First-principles data

crystal & symmetry & theory & result \\
\hline
Co1 Sb2 Tb5 & Pnma & r2SCAN+rVV10 & total magnetic moment μ$_{tot}$ excluding 4f electrons 0.00 μB per formula unit \\
Sm3NiGaS7 & P63 & r2SCAN & total magnetic moment μ$_{tot}$ excluding 4f electrons 0.00 μB per formula unit \\
ThCr2Si2-type Co$_2$NdP$_2$ & - & r2SCAN & total magnetic moment μ$_{tot}$ excluding 4f electrons 1.74 μB per formula unit; magnetic polarization J with 4f moments omitted 0.27 T; spin polarization P at E$_{F}$ (%, excl. 4f moments) 15 \\
Co1 O6 Pd1 Sm2 & P2$_{1}$/c & r2SCAN+U & total magnetic moment μ$_{tot}$ excluding 4f electrons 0.00 μB per formula unit \\